Computed values

crystal; case; functional; Wiberg bond order (WBO) of the aluminum–arsenic bond to the leaving group; IAO net charge q(Al) of the central atom [e]; IAO charge on the leaving As [e]
the first transition state in the aqueous cleavage of the Al-As bond of AlCl2(H2O)-AsH2 (a cluster model of AlAs) by HBr; "3 further explicit waters, etchant at 1 mol/L, its parts already together, direct path with no adduct; at this point: H transfer"; ωB97M-V/SMD//B3LYP-D4; 0.75; 1.04; -0.01